[LAK on r²SCAN geometries] MgZnO2 (Pmc21) with 12.5% of the Mg sites occupied by Zr (2.6×10²¹ cm⁻³), ordered alloy host, neutral dopants in a periodic supercell, lattice fixed at undoped r2SCAN values, C_s site, without spin-orbit coupling (remark: not checked against measurements; the host is distorted throughout the cell; another form is close in energy, and other methods may prefer it; the conduction band edge is ill-defined): dopant-induced shift of the lowest CBM sublevel = -0.628 eV, lowest-sublevel spectral weight of the split conduction band minimum (CBM) = 73 %, shift of the second-lowest split CBM level upon doping = 1.379 eV, Bloch spectral weight of the next-to-lowest level of the split CB edge = 20 %
[harmonic transition-state theory on rev-vdW-DF2] reaction Ru(acac)2(CO)2* + H* → Ru(acac)(CO)2* + Hacac* on Ru(10-15), Hacac: acetylacetone (enol), acac: acetylacetonate (remark: this method missed its lab check on barriers; a lower path, on which other bonds change too, may exist; the barrier may be far too high, as the path may not begin at the reactant's lowest pose; only an estimate, as no saddle converged): lg(k_f/s⁻¹) at 200 °C, site-normalised, unit coverages = 7.7, lg(k_f/s⁻¹) at 300 °C, site-normalised, unit coverages = 8.9, lg(k_f/s⁻¹) at 400 °C, site-normalised, unit coverages = 9.8